| compound | space group | system | functional | remark | result |
|---|---|---|---|---|---|
| rhombohedral perovskite LAO | - | Al-site Sc, net spin 1 μB at charge +1 and 0 μB at charge 0 | HISS | this method missed its lab check | (0/+1) donor level above the valence band 0.47 eV; (0/+1) donor level below the conduction band 5.69 eV |
| Aurivillius-phase SrBi2Ta2O9 | Cmc21 | C on O's site, on the 8b site with 1 Ta neighbours at a mean 1.89 Å | DD-RSH-CAM | an unsure finite-size correction | (-2/+6) transition level above the valence band 3.60 eV; (-2/+6) transition level below the conduction band 0.83 eV |
| Si2CN4 (silicon carbodiimide nitride) | Aea2 | C-site Be | r²SCAN with HSE06 band edges | the host's gap may be too narrow | (-1/0) acceptor level above the valence band 2.16 eV; (-1/0) acceptor level below the conduction band 3.61 eV; (-2/-1) double acceptor level above the valence band 3.14 eV; (-2/-1) double acceptor level below the conduction band 2.63 eV |
| wurtzite aluminum nitride | - | N-site P, net spin 0 μB at charge +4 and 1 μB at charge +3 | HSE06 | it has rearranged away from the named sites; the same atoms are lower as another defect; an unsure charge correction | (+3/+4) transition level above the valence band 0.09 eV; (+3/+4) transition level below the conduction band 5.50 eV |